formula & space group & theory & result \\
\hline
Pd3Pb2As & Cmc21 & r²SCAN & bulk modulus B 98 GPa \\
Co4B6O13 & I-43m & r2SCAN+U & computed smallest direct gap 3.72 eV \\